RP Ca4Ti3O10, (001) film at +2% biaxial strain, space group Pc / LDA (remark: not checked against measurements; the Ruddlesden-Popper cell can't hold tilts that may lower it) / ΔE_strain relative to the unstrained structure 144.3 meV per formula unit / mean biaxial stress (negative if compressive) 4.6 GPa
perovskite SrTiO3 with 4 Sr replaced by Ba in a supercell of 8 formula units, one quasi-random cell, (111) film at 0% biaxial strain, space group Cc / r²SCAN+rVV10 (remark: not checked against measurements; for one orientation of the dopants) / ΔE_strain relative to the unstrained structure 0.0 meV per formula unit / mean biaxial stress (negative if compressive) -0.1 GPa